hexagonal Na6PBi (P-6m2, no. 187) (+2.25% biaxial strain in the (0001) plane, other dimensions held) was studied in DFT-PBEsol, where its mean NN distance equals 2.973 Å, its smallest first-neighbour distance of bismuth equals 3.059 Å and its d_max from Bi to its first coordination shell equals 3.497 Å. Within DFT-PBE, rhombohedral PtFe (R-3m, no. 166) (+4.5% shear strain between [0001] and [1-100]) is found to have a mean NN distance of 2.669 Å, a smallest first-neighbour distance of iron of 2.669 Å and a d_max from Fe to its first coordination shell of 2.756 Å. Within DFT-PBEsol, MoSb2 (Pnnm) (on the lattice of CrSb2) is found to have a mean NN distance of 2.645 Å and an average nearest-neighbor distance at the 6-coordinate Mo site of 2.652 Å. Within DFT-PBEsol, cubic Nb3Au (Pm-3n, no. 223) (on the lattice of Nb3Rh) is found to have a mean NN distance of 2.628 Å and an average nearest-neighbor distance at the 12-coordinate Au site of 2.854 Å. Within DFT-PBE, orthorhombic GaInAsSb (Pmm2, no. 25) (+6.75% shear strain between [100] and [010]) is found to have a mean NN distance of 2.626 Å, a smallest first-neighbour distance of gallium of 2.572 Å and a d_max from Ga to its first coordination shell of 2.678 Å. monoclinic SnCdS2 (Cm, no. 8) (on the lattice of SnZnS2) was studied in PBE+D3(BJ), where its mean NN distance equals 2.503 Å and its average nearest-neighbor distance at the 3-coordinate Cd site equals 2.559 Å. Within DFT-PBEsol, MgTa2O6 (P42/mnm) (+1.6% uniaxial strain along [001], other dimensions held) is found to have a mean NN distance of 2.000 Å, a smallest first-neighbour distance of magnesium of 2.080 Å and a d_max from Mg to its first coordination shell of 2.136 Å. Within DFT-PBE, cubic CoNiSi (F-43m, no. 216) (on the lattice of PtNiSi) is found to have a mean NN distance of 2.431 Å and an average nearest-neighbor distance at the 4-coordinate Co site of 2.431 Å. trigonal Cu2InGaO4 (P-3m1, no. 164) (+2.4% biaxial strain in the (0001) plane, other dimensions held) was studied in DFT-PBE, where its mean NN distance equals 1.945 Å, its smallest first-neighbour distance of oxygen equals 1.874 Å and its d_max from O to its first coordination shell equals 2.115 Å. NiHgAl4 (R-3m) (-3% biaxial strain in the (0001) plane, other dimensions held) was studied in DFT-PBEsol, where its mean NN distance equals 2.397 Å, its smallest first-neighbour distance of mercury equals 2.614 Å and its d_max from Hg to its first coordination shell equals 2.810 Å. InGa4Al3Sb8 (R3m) (+2.4% biaxial strain in the (10-10) plane, other dimensions held) was studied in DFT-PBEsol, where its mean NN distance equals 2.702 Å, its smallest first-neighbour distance of antimony equals 2.692 Å and its d_max from Sb to its first coordination shell equals 2.870 Å. Within DFT-PBE, a two-dimensional (2D) nanosheet of antimony sulfide (Sb2S3) is found to have a mean NN distance of 2.520 Å, a separation of the outermost nuclei along the surface normal of 4.985 Å, a lattice parameter a of 3.860 Å, a unit-cell edge length b of 11.04 Å and an avg. 1NN shell distance (S site) of 2.654 Å. Within DFT-PBE, monoclinic ordered Ta1.5Nb0.5O5 (Pm, no. 6) (-3.6% biaxial strain in the (010) plane, other dimensions held) is found to have a mean NN distance of 1.921 Å, a smallest first-neighbour distance of niobium of 1.893 Å and a d_max from Nb to its first coordination shell of 2.111 Å. rhombohedral Nb3N2 (R-3m, no. 166) (on the lattice of Hf3N2) was studied in DFT-PBE, where its mean NN distance equals 2.235 Å and its avg. 1NN shell distance (Nb site) equals 2.254 Å. Hf5GaSn3 (P63/mcm) (-1.5% uniaxial strain along [1-100], other dimensions held) was studied in DFT-PBEsol, where its mean NN distance equals 2.800 Å, its smallest first-neighbour distance of tin equals 2.896 Å and its d_max from Sn to its first coordination shell equals 3.614 Å. Within DFT-PBEsol, YScSi2O7 (C2) (on the lattice of YLuSi2O7) is found to have a mean NN distance of 1.747 Å and an average nearest-neighbor distance at the 6-coordinate Sc site of 2.148 Å. Within DFT-PBEsol, a two-dimensional (2D) nanosheet of NdLaSe6 (on the lattice of NdLaTe6) is found to have a mean NN distance of 3.016 Å, a separation of the outermost nuclei along the surface normal of 8.154 Å and an avg. 1NN shell distance (Se site) of 3.099 Å. A two-dimensional (2D) nanosheet of nickel(II) chloride (NiCl2) was studied in DFT-PBEsol, where its mean NN distance equals 2.357 Å, its separation of the outermost nuclei along the surface normal equals 2.581 Å, its lattice parameter a equals 3.415 Å and its average nearest-neighbor distance at the 6-coordinate Ni site equals 2.357 Å. La3AlN (Pm-3m) (on the lattice of Er3AlN) was studied in DFT-PBEsol, where its mean NN distance equals 2.555 Å and its average nearest-neighbor distance at the 2-coordinate La site equals 2.360 Å. Within PBE+D3(BJ), VSnS4 (P-3m1) (+1% uniaxial strain along [1-100], other dimensions held) is found to have a mean NN distance of 2.473 Å, a smallest first-neighbour distance of vanadium of 2.413 Å and a d_max from V to its first coordination shell of 2.423 Å. Within DFT-PBE, hexagonal KCa4AsO3 (P-6m2, no. 187) (-3% biaxial strain in the (10-10) plane, other dimensions held) is found to have a mean NN distance of 2.344 Å, a smallest first-neighbour distance of arsenic of 2.958 Å and a d_max from As to its first coordination shell of 2.962 Å. Within DFT-PBEsol, rhombohedral ordered InP0.2As0.8 (R3m, no. 160) (+2.25% shear strain between [11-20] and [1-100]) is found to have a mean NN distance of 2.602 Å, a smallest first-neighbour distance of arsenic of 2.620 Å and a d_max from As to its first coordination shell of 2.637 Å. tetragonal Ni2CuZn3 (P4/mmm, no. 123) (+2% biaxial strain in the (110) plane, other dimensions held) was studied in DFT-PBEsol, where its mean NN distance equals 2.513 Å, its smallest first-neighbour distance of copper equals 2.600 Å and its d_max from Cu to its first coordination shell equals 2.699 Å. Within DFT-PBEsol, Ni2AsSb (P-6m2) (+3% uniaxial strain along [11-20], other dimensions held) is found to have a mean NN distance of 2.468 Å, a smallest first-neighbour distance of arsenic of 2.497 Å and a d_max from As to its first coordination shell of 2.520 Å.